Calculated properties

| Formula | Space group | Functional | Remark | Highest phonon wavenumber at q = 0 (without LO–TO splitting) [1/cm] |
|---|---|---|---|---|
| MoTaWZr | Pm | GGA-PBEsol | without LO-TO splitting | 218 |